formula; symmetry; case; functional; remark; result
AlMe3 adsorbed on fluorinated monoclinic HfO2(001), with 7.6 bridging F per nm²; -; 0.95 intact molecules per nm²; r2SCAN+rVV10; "one of several forms of this termination; the surface is metastable, as it has a lower form"; "surface deformation energy 0.59 eV; adsorbate preparation energy 0.98 eV; ΔE_int of the deformed adsorbate and slab -3.34 eV; change in nonlocal dispersion energy on adsorption -0.41 eV"
Al substituting for Sc at the asymmetric 35.4° grain boundary (1 -4 1)/(-11 -4 5) (Σ27) in L12 Al3Sc; -; lowest-energy candidate structure, antisites per unit area: 0.94 nm⁻²; r2SCAN + Landauer transport; "this method missed its lab check on pure metals' clean boundaries; includes any change in the boundary's own structure"; solute contribution to the specific grain boundary resistance -0.129 fΩ m²
cubic platinum; Fm3̄m; freestanding [110]-oriented nanowire, 0.64 nm in diameter,, 6 atoms in one repeat length; PBEsol; not checked against measurements; "excess energy with respect to bulk at 0 K 1.345 eV/atom; excess energy per unit nominal surface area at 0 K 2.31 J m⁻²"
bare rutile TiO2(110); -; reaction SiMe3(NMe2) → SiMe3* + NMe2* (dissociative adsorption), surface cell area 1.15 nm²; rev-vdW-DF2//r2SCAN+rVV10; "not checked against measurements; sensitive to the slab's thickness"; "E_ads of the unreacted molecule (negative = bound) -0.92 eV; reaction energy ΔE, separated reactants → product -1.77 eV"
sphalerite zinc telluride; -; I_Te defect; DD-RSH-CAM; "spin-orbit coupling matters here, and is left out; this method missed its lab check"; "trap level E_t − E_v (-/+) 2.44 eV; trap depth E_c − E_t (-/+) 0.37 eV"
orthorhombic SrPtSn; Pnma; geometry optimized at the r²SCAN level, axis convention b < a < c; PBEsol; -; "(ρ₀λ)_a, constant mean free path 30.5 ×10⁻¹⁶ Ω m²; ρ₀λ product along b (constant mean free path approximation) 19.8 ×10⁻¹⁶ Ω m²; ρλ along the c axis at constant λ 22.4 ×10⁻¹⁶ Ω m²; resistivity times electron mean free path (same λ for all states, from the directional mean of the conductivity) 23.4 ×10⁻¹⁶ Ω m²"
Ga on Te's site in free-standing monolayer 2H-MoTe2; -; -; r2SCAN+rVV10 with spin–orbit coupling; such values missed their lab check; "trap level E_t − E_v (0/+) -0.27 eV; trap depth E_c − E_t (0/+) 1.31 eV; ε(+1/0) vs. vacuum -5.21 eV; trap level E_t − E_v (-/0) 0.44 eV; trap depth E_c − E_t (-/0) 0.60 eV; ε(0/-1) vs. vacuum -4.51 eV"
amorphous Si2N2O; -; one He atom, at one cell's lowest site, centred 2.75 Å from the nearest atom of the undisturbed glass, closest contact He to O 2.76 Å; PBE0-D3(BJ) on r2SCAN+rVV10 geometries; "not checked against measurements; a learned potential made the glass"; binding energy of the dissolved species in the host (free gas as zero, negative if bound) -0.02 eV
gas-phase EI fragmentation Zn(CF₃) + e⁻ → [CF₃]⁺ + Zn + 2e⁻; -; -; B2GP-PLYP-D3(BJ)//ωB97X-D3(BJ); not checked against measurements; thermodynamic threshold energy at 0 K 9.72 eV
hexagonal pentatitanium trisilicide; P6₃/mcm; Znᵢ diffusion; PBEsol on r2SCAN geometries; not checked against measurements; "E_m along [001] 1.01 eV; upper-bound activation energy for migration in three dimensions 3.83 eV; highest saddle-point energy along the Zn diffusion path relative to bulk Zn 2.17 eV"
a-InGaZnO (In:Ga:Zn = 2:1:1); -; "Zn atom (bonded to 4 O; 3.98 Å from the defect) at an O vacancy (charge 0; the missing O was bonded to 4 In; nearest metals In at 1.7 Å, In at 1.9 Å, In at 2.4 Å, In at 2.7 Å and In at 3.6 Å)"; LAK on r2SCAN geometries; "such values missed their lab check; a learned potential made the glass"; electric quadrupole interaction constant C_Q(⁶⁷Zn) 19.5 MHz
Si₃₂P₄O₇₄ supercell representing PSG with Si/P = 8; -; reaction P-O + HCl → P-Cl + H-O of one molecule with one P-O bond, single 1.6 Å bond picked for low TS energy, attacked P 4-fold coordinated by O, leaving O 2-fold coordinated by P, bond angle at that O 133°; PBE0-D3(BJ) on r2SCAN+rVV10 geometries; "barely checked against measurements; the glass is a bond-switching model; other bonds change too; probably about 0.2 eV too low, to judge by coupled cluster on molecules; the highest of 2 saddles; a higher saddle may lie on the way"; "energy of the transition state with respect to the separated reactants (free molecule and glass) 1.30 eV; activation energy E_a from the lowest-energy pre-reaction state at the bond 1.55 eV"